Simulation summary

With PBE+D3(BJ), we obtain for a neutral vacancy on the chlorine sublattice in NbS2Cl2 in C2/m (supercell size: 30 atoms) a mean outward shift of the defect site's first shell of neighbours of 0.124 Å and a largest shift of a host atom of 0.179 Å.
Calculations on a neutral vacancy on the barium sublattice in ordered Ba0.25Sr0.75 in Fm-3m (supercell of 32 atoms, under barium-rich conditions) with PBEsol yield a formation energy of 0.88 eV.
Calculations on a (110) film of ScPdSb (about 9 Å thick (on the ordered crystal's own axes), with Cd for the outermost Sb) with PBE yield a work function of 3.88 eV.
Calculations on SnVS4 in P2/m with PBE+D3(BJ) yield a net magnetic moment of 0.12 μB/atom.